Computed values

Calculations on Ga2 O4 V1 in Imma with r²SCAN+U yield an E_form of -2.17 eV atom⁻¹.